Computed values

[PBEsol on r2SCAN geometries] Ta-site Ge in amorphous Ir45Ta55, arithmetic mean over sites (remark: the same calculation in r2SCAN missed its lab check; a learned potential made the glass; some hops end in hardly any well; only 2 sites gave a value; sites were chosen for an easy hop of the host's atom): activation energy of the vacancy hop relative to that of Ta itself (difference in barriers minus vacancy binding) = 0.12 eV
[r2SCAN] Ta-site B in amorphous TaB2, arithmetic mean over sites (remark: not checked against measurements; a learned potential made the glass; some hops differ from the host atom's; only 2 sites gave a value; sites were chosen for an easy hop of the host's atom): activation energy of the vacancy hop relative to that of Ta itself (difference in barriers minus vacancy binding) = -1.93 eV